Calculated properties

Calculations on hexagonal tricopper silicide (P63/mmc, hexagonal) with r2SCAN meta-GGA yield a crystal density of 7.80 g/cm³, an energy relative to competing phases of 24 meV per atom, a cohesive energy of 4.14 eV per atom and a density of states at the Fermi level of 0.25 per eV per atom.
With r2SCAN meta-GGA, we obtain for a (201) slab of orthorhombic HfLu3As4 (Cmmm, orthorhombic) a surface energy per unit area of 0.76 J/m².